DFT results

According to PBEsol, amorphous Ti₄₅Si₃₀N₂₅ (a-Ti₄₅Si₃₀N₂₅) (prepared by the melt-quenching technique) (remark: a learned potential made the glass) has a typical distance from N to the nearest atom of the same element of 2.70 Å, a typical N→Si NN distance of 3.04 Å, a typical N→Ti NN distance of 1.97 Å, a typical distance from Si to the nearest atom of the same element of 2.43 Å, a typical Si→Ti NN distance of 2.54 Å and a typical distance from Ti to the nearest atom of the same element of 2.80 Å.
At the PBEsol level, amorphous Ti₃₀Si₄₅N₂₅ (a-Ti₃₀Si₄₅N₂₅) (prepared by the melt-quenching technique) (remark: a learned potential made the glass) shows a typical distance from N to the nearest atom of the same element of 2.70 Å, a typical N→Ti NN distance of 1.99 Å, a typical N→Si NN distance of 1.80 Å, a typical distance from Ti to the nearest atom of the same element of 2.86 Å, a typical Ti→Si NN distance of 2.59 Å and a typical distance from Si to the nearest atom of the same element of 2.39 Å.